First-principles data

crystal & space group & system & method & remark & result \\
\hline
MgPb3 & Pm-3m & on the lattice of MgIn3 & r2SCAN & - & DOS near E_F (about ±0.2 eV) 0.336 states/eV per atom \\
B2 WMo & Pm-3m & - & PBE & - & DOS near E_F (about ±0.2 eV) 0.535 states/eV per atom \\
Li4Tl2CS & R-3m & - & AM05 & - & DOS near E_F (about ±0.2 eV) 0.267 states/eV per atom \\
RuPdGe2 & P21 & - & PBE & doubtful & DOS near E_F (about ±0.2 eV) 0.174 states/eV per atom \\
WReS4 & P-6m2 & - & PBE+D3(BJ) & - & DOS near E_F (about ±0.2 eV) 0.578 states/eV per atom \\
B2 CuPd & Pm-3m & +2% biaxial strain in the (001) plane & AM05 & doubtful & DOS near E_F (about ±0.2 eV) 0.671 states/eV per atom \\
CaLaNi2S6 & Fm-3m & - & PBEsol & - & DOS near E_F (about ±0.2 eV) 0.655 states/eV per atom \\
Ta2PdS6 & C2/m & - & r2SCAN & - & DOS near E_F (about ±0.2 eV) 0.100 states/eV per atom \\
zirconium ditelluride & P-3m1 & - & LDA & - & DOS near E_F (about ±0.2 eV) 0.347 states/eV per atom \\
NaGaSeTe & R3m & on the lattice of InGaSeTe & rev-vdW-DF2 & - & DOS near E_F (about ±0.2 eV) 0.762 states/eV per atom; average Fermi velocity 2.362 10⁵ m/s \\
Ca2ZnGe3H2 & Pm & +1.6% (100) biaxial strain & PBE & - & DOS near E_F (about ±0.2 eV) 0.038 states/eV per atom; elastic strain energy 3.608 meV/atom; average in-plane stress (σ_xx + σ_yy)/2 (tensile > 0) 2.167 GPa \\
SnNbS2Se2 & P3m1 & - & LDA (VWN) & - & DOS near E_F (about ±0.2 eV) 0.522 states/eV per atom \\